Computed values

As measured, Sr2GeS4 (P21/m) has a density of 3.56 g/cm³ (monoclinic, calculated from X-ray cell). We ran r2SCAN+rVV10 on Sr2GeS4 (space group P21/m) and found that its density ρ is 3.59 g/cc, its decomposition energy (negative if stable) is -61 meV atom⁻¹ and its E$_{coh}$ is 4.55 eV/atom.